According to PBEsol, a neutral Pd interstitial in LaY3Pd12 (space group P4/mmm) (32-atom cell, from the pure elements) has a formation energy of 1.8 eV.

At the PBEsol level, a neutral Sb vacancy defect (Vac_Sb) (site 4 of 6) in Al5InSb6 (space group No. 6) (24-atom cell, μ_i = μ_i(pure element)) shows a formation energy of 2.8 eV.

At the PBEsol level, a neutral Ge vacancy defect (Vac_Ge) (site 4 of 5) in Ge5Si (space group No. 4) (Si-rich environment, 24 atoms per supercell) shows a formation energy of 2.3 eV.

At the HSE06 level, neutral antisite Ti on the Nb sublattice (Ti_Nb) (next to 8 Nb) in Nb5Ta2Ti (space group No. 139) (32-atom cell, μ_i = μ_i(pure element)) (remark: doubtful: it includes the strain energy of another functional's geometry) shows a formation energy of 0.4 eV.

At the HSE06 level, neutral antisite Al on the La sublattice (Al_La) in AlIrLa (space group No. 62) (24-atom cell, μ_i = μ_i(pure element)) (remark: doubtful: it includes the strain energy of another functional's geometry) shows a formation energy of 1.1 eV.

At the MS-PBEl level, a neutral S self-interstitial (S_i) in CdAgKS2 (space group No. 13) (30-atom cell, μ_i = μ_i(pure element)) (remark: doubtful: it includes the strain energy of another functional's geometry) shows a formation energy of 0.8 eV.

At the AM05 level, a neutral O vacancy defect (Vac_O) (2-fold site) in a sheet of Mo2WO8 (33-atom cell, μ_i = μ_i(pure element)) (remark: doubtful: it includes the strain energy of another functional's geometry) shows a formation energy of 4.9 eV.

According to HSE06, a neutral P vacancy defect (Vac_P) (site 3 of 6) in Ga3In4P6As (space group No. 8) (42-atom cell, μ_i = μ_i(pure element)) (remark: doubtful: it includes the strain energy of another functional's geometry) has a formation energy of 3.7 eV.